Crystal  Symmetry  Case  Theory  Volume per atom [Å3/atom]
Al2GaRu2Pt  Cmmm, no. 65  pressurized to 5 GPa  PET-OMat-S (machine-learned potential)  14
ordered In1.5Ga0.5O3  R3, no. 146  -1% biaxial strain parallel to (0001)  PBEsol  12